Within DFT-LDA, the intermediate structure of parallel bilayer WS2 halfway between the AbA BcB and AbA CaC configurations (anions in capital letters, lowest plane first, electric field D/ε0 applied along the stacking axis, positive bottom to top, atoms not allowed to move) (remark: not checked against measurements) is found to have an energy relative to AbA BcB stacking at -2 V/nm of 18.30 meV per unit cell, an energy relative to AbA BcB stacking at -1 V/nm of 17.95 meV per unit cell, an energy relative to AbA BcB stacking at -0.4 V/nm of 17.72 meV per unit cell, an energy relative to AbA BcB stacking at 0 V/nm of 17.58 meV per unit cell, an energy relative to AbA BcB stacking at 0.4 V/nm of 17.42 meV per unit cell and an energy relative to AbA BcB stacking at 1 V/nm of 17.19 meV per unit cell.

Within rev-vdW-DF2, a parallel bilayer of WS2 on MoS2 in AbA CaC stacking (sites lettered from the bottom, anions in capitals, strained to a common lattice, in an applied vertical field D/ε0, positive upward, atoms held fixed) (remark: not checked against measurements) is found to have an energy relative to AbA BcB stacking at -2 V/nm of 0.20 meV per unit cell, an energy relative to AbA BcB stacking at -1 V/nm of -0.40 meV per unit cell, an energy relative to AbA BcB stacking at -0.4 V/nm of -0.75 meV per unit cell, an energy relative to AbA BcB stacking at 0 V/nm of -0.99 meV per unit cell, an energy relative to AbA BcB stacking at 0.4 V/nm of -1.23 meV per unit cell and an energy relative to AbA BcB stacking at 1 V/nm of -1.58 meV per unit cell.